{"formula": "tetragonal Ti5RhSb2 (titanium rhodium antimonide)", "sg": "I4/mcm, #140", "case": "(101) slab, 4.6 Å film", "xc": "HSE06", "electronic density of states near the Fermi level (within about 0.2 eV) [states/eV per atom]": 0.770}